First-principles data

[LDA] MgY2Cu2 [P4/mbm] (remark: doubtful): average DOS within approximately ±0.2 eV of the Fermi level = 0.967 states/eV per atom
[r2SCAN-L] TaNiGa, (110) slab, around 12 angstroms thick, outermost gallium swapped out for tin: average DOS within approximately ±0.2 eV of the Fermi level = 0.701 states/eV per atom
[r²SCAN] tetragonal Sc3NiZn2 [P4/mmm], (110)-oriented surface, 4.6 Å thin film: average DOS within approximately ±0.2 eV of the Fermi level = 1.098 states/eV per atom
[PBEsol] TlCdSb, (010) film, about 10 Å thick, with Hg for the outermost Tl: average DOS within approximately ±0.2 eV of the Fermi level = 0.431 states/eV per atom